compound; symmetry; method; result
BClF4Hg; No. 12; r2SCAN+rVV10; "m*h,b 0.80 mₑ; hole effective mass along [100] 8.2 mₑ"
magnesium alanate (MgAl2H8); No. 164; r2SCAN+rVV10; "ab-plane hole mass 1.4 mₑ; hole effective mass along the c axis 2.1 mₑ"
O8SnTaTi2; No. 65; r2SCAN+U; "hole effective mass along [100] 3.1 mₑ; hole effective mass along the c axis 7.3 mₑ"
HgK2Po4Sn; No. 121; r2SCAN+rVV10; "ab-plane hole mass 1.2 mₑ; hole effective mass along the c axis 0.22 mₑ"
Mn5O9F; P1; r2SCAN+U+rVV10; "hole effective mass mh* at 5° to the [01−1] axis 5.1 mₑ; hole effective mass mh* at 15° to the [1−1−1] axis 21 mₑ; mh at 18° to [100] 29 mₑ"
natisite-type lithium titanium silicate; -; r²SCAN; "ab-plane hole mass 1.3 mₑ; hole effective mass along the c axis 3.0 mₑ"
C4H14N12O2; No. 14; r2SCAN+rVV10; "hole effective mass along [100] 3.0 mₑ; m*h,b 16 mₑ"
F6MoSr; No. 149; r2SCAN+U; hole effective mass along the c axis 14 mₑ
Na6Be2O5; P42/mnm; r²SCAN; ab-plane hole mass 2.7 mₑ
C8H16N2O4; No. 14; r2SCAN+rVV10; "m*h,b 23 mₑ; mh* (33° from a*) 31 mₑ; hole effective mass mh* at 14° to the [10−1] axis 47 mₑ"
lithium aluminum selenide (LiAlSe2); No. 33; r²SCAN; "hole effective mass along [100] 0.72 mₑ; m*h,b 2.2 mₑ; hole effective mass along the c axis 2.5 mₑ"
CaCl6InTl; No. 163; r2SCAN+rVV10; "ab-plane hole mass 1.7 mₑ; hole effective mass along the c axis 0.81 mₑ"
GeSe4Tl2Zn; No. 121; r2SCAN+rVV10; "ab-plane hole mass 0.42 mₑ; hole effective mass along the c axis 5.3 mₑ"
Cs4OBr2; I4/mmm; r2SCAN+rVV10; ab-plane hole mass 0.73 mₑ
ordered BaTe0.5Se2.5; No. 8; r2SCAN+rVV10; "hole effective mass along the c axis 0.19 mₑ; m*h,b 0.27 mₑ; effective mass of holes normal to the (100) plane 3.5 mₑ"
C24H14O; No. 4; r2SCAN+rVV10; "hole effective mass along [100] 6.8 mₑ; m*h,b 30 mₑ"